Calculated properties

Q: What does rMGGAC give for trigonal WMnBaO6 in P312 (remark: doubtful)?
A: The effective mass of electrons is 2.60 m_0.

Q: What does PBEsol give for cubic InRhNbLi in F-43m?
A: The effective mass of electrons is 0.31 m_0.

Task: estimate the PBEsol result for tetragonal In2TeS4 in I4/m.
Answer: effective mass of electrons 0.28 m_0

Task: estimate the HSE12 result for cubic AlPtV in F-43m.
Answer: effective mass of electrons 0.36 m_0

Task: estimate the PBEsol result for tetragonal AuRb2F5 in P4/mmm (remark: doubtful).
Answer: effective mass of electrons 2.15 m_0

Q: What does PBEsol give for orthorhombic Li3NaRb2Cs2S4 in Fmm2?
A: The effective mass of electrons is 0.30 m_0.

Q: What does HSE06 give for tetragonal In2RbClBr2 in I4/mmm?
A: The effective mass of electrons is 0.40 m_0.

Task: estimate the rSCAN result for cubic PdTiBa2O6 in Fm-3m (remark: doubtful).
Answer: effective mass of electrons 0.35 m_0

Q: What does PBEsol give for tetragonal SnCs2Cl5I in I4mm?
A: The effective mass of electrons is 0.45 m_0.

Task: estimate the optB88-vdW result for orthorhombic GaY4N5 in Immm.
Answer: effective mass of electrons 0.27 m_0

Task: estimate the r2SCAN+D3(BJ)-ATM result for monoclinic ZnCdMg2SeS3 in Pm.
Answer: effective mass of electrons 0.22 m_0

Task: estimate the r2SCAN result for monoclinic Cd2MgBe3Se6 in C2.
Answer: effective mass of electrons 0.20 m_0

Q: What does SCAN+rVV10 give for trigonal MgCa2Te3 in P-3m1?
A: The effective mass of electrons is 0.39 m_0.

Q: What does PBEsol+D3(BJ) give for KTlS in P3m1?
A: The effective mass of electrons is 0.26 m_0.

Task: estimate the PBEsol result for CsSbS2 in R-3m.
Answer: effective mass of electrons 0.23 m_0

Task: estimate the r2SCAN result for trigonal MgSrPCl in P3m1.
Answer: effective mass of electrons 0.56 m_0